Calculated properties

polar orthorhombic (Pca21) HfO2 with Sr on 6.25% of the cation sites and Ta on 12.5% of the cation sites (stress-free, one quasi-random Hf26Ta4Sr2O64 cell) was studied in r²SCAN+rVV10, where its ECN(Ta) equals 6.4, its d_mean(Ta), bond length equals 2.040 Å, its ECN(Hf) equals 6.6, its d_mean(Hf), bond length equals 2.129 Å, its ECN(Sr) equals 6.9 and its d_mean(Sr), bond length equals 2.386 Å.

Within r²SCAN+rVV10, KTaO3 crystallized in a perovskite lattice ((110) film at +2% biaxial strain, space group Cmm2) (remark: not checked against measurements) is found to have an effective co-ordination number of tantalum of 5.8, a largest tantalum shift from the ideal position of 0.11 Å and a largest oxygen shift from the ideal position of 0.01 Å.

Within r²SCAN+rVV10, ZrO2, tetragonal, S.G. P42/nmc, cation sites 6.25% Sr and 12.5% Ta (cell and ions relaxed to zero stress, single Zr26Ta4Sr2O64 SQS cell) (remark: the tetragonal cell is distorted, and is tetragonal only on average) is found to have an ECN(Ta) of 5.5, a d_mean(Ta), bond length of 1.977 Å, an ECN(Zr) of 6.2, a d_mean(Zr), bond length of 2.135 Å, an ECN(Sr) of 7.8 and a d_mean(Sr), bond length of 2.444 Å.